Simulation summary

W replacing Hf near the interface of an amorphous HfO2 layer on amorphous InGa3Zn2O8, 0.6 Å into the amorphous HfO2 from interface 2, at a site bonded to 6 O by HSE06 hybrid DFT (remark: one site in one model; shallow levels aren't counted) => stable charge state at the VBM of amorphous InGa3Zn2O8 2 e, equilibrium charge state at EF = EC in a-InGa3Zn2O8 1 e
W replacing Ga near the interface of an amorphous Al2O3 layer on amorphous InGa3Zn2O8, 6.3 Å into the amorphous InGa3Zn2O8 from interface 1 by HSE06 hybrid DFT (remark: one site in one model; shallow levels aren't counted; includes a wider rearrangement of the stack) => stable charge state at the VBM of amorphous InGa3Zn2O8 3 e, equilibrium charge state at EF = EC in a-InGa3Zn2O8 2 e